Calculated properties

compound, space group, case, functional, remark, ΔE_sub [eV]
PtIr3, "P4/mmm, No. 123", "Pt-site Ni, 1-in-8 replacement", r2SCAN+rVV10, -, 0.04
Sc5Pt4Sn, P4/mmm, "Zr substituting for Sc (site 3 of 3), 1 in 20", PET-OMAD-S (machine-learned potential), -, 0.51
rock-salt InAs, "Fm-3m, No. 225", "In-site Sn, 1-in-16 replacement", HSE06, doubtful, -0.05
YAl3C3, P63/mmc, "Pb substituting for Al (3-fold site), 1 in 18", MACE-MPA-0+D3(BJ) (machine-learned potential), -, 4.88
wurtzite MgTe, "P63mc, No. 186", "Mg-site Rh, 1-in-18 replacement", r2SCAN, -, 3.31
W2P3, C2/m, "S substituting for P (site 1 of 3), 1 in 18", r2SCAN, -, -0.38
Ni8Ge, "I4/mmm, No. 139", "Ni-site Cu (next to 1 Ge and 11 Ni), 1-in-24 replacement", r2SCAN+rVV10, doubtful: it includes the strain energy of another functional's geometry, 0.25
NbS3-I, "P-1, No. 2", "Nb-site Cr (site 1 of 2), 1-in-8 replacement", rVV10, -, 1.75
Ag2HPS4, "P1, No. 1", "P-site Ge, 1-in-4 replacement", HSE06, doubtful: it includes the strain energy of another functional's geometry, 1.02
LiNbO3-type ZnTiO3, R3c, "Ta substituting for Ti, 1 in 14", r2SCAN+D3(BJ), -, 1.49
Al7Mg2Ba3, "C2/m, No. 12", "Mg-site Li, 1-in-6 replacement", r2SCAN, doubtful, -0.09
Cu2La2O5, "Pbam, No. 55", "La-site Y, 1-in-8 replacement", vdW-DF3-opt2, doubtful: it includes the strain energy of another functional's geometry, 0.13
ZnCdMgSe3, "P3m1, No. 156", "Se-site I (next to 1 Cd and 3 Mg), 1-in-12 replacement", PBEsol, -, 1.42
A15 Mo3Sn, Pm-3n, "Na substituting for Sn, 1 in 8", r2SCAN, -, 3.13
Zr3Hf2C2N3, "R3m, No. 160", "C-site F (next to 3 Hf and 3 Zr), 1-in-8 replacement", r2SCAN, doubtful, -1.59
PdSrGe3, "I4mm, No. 107", "Pd-site Cu, 1-in-5 replacement", optB86b-vdW, doubtful: it includes the strain energy of another functional's geometry, 1.04